With RPBE on rescaled r²SCAN geometries, we obtain for B bound to the Al vacancy in Al2Au (No. 225) (B coordinated by 7 Al and 1 Au, one Au displaced from its lattice site onto the Al sublattice) (remark: not checked against measurements; the lowest interstitial has a host atom off its site, which may take a high barrier to reach) a binding energy of interstitial B to the vacancy (positive if they attract, without zero-point energy) of 2.07 eV and a binding energy of interstitial B to the vacancy (positive if they attract, with zero-point energy from r2SCAN) of 2.07 eV.

With RPBE on rescaled r²SCAN geometries, we obtain for B trapped at a vacancy of Si in Pd2Si (P-62m) (the lowest of the inequivalent Si sites, B next to 9 Pd) (remark: not checked against measurements; includes the vacancy's move to another kind of site) a binding energy of interstitial B to the vacancy (positive if they attract, without zero-point energy) of 1.33 eV and a binding energy of interstitial B to the vacancy (positive if they attract, with zero-point energy from r2SCAN) of 1.36 eV.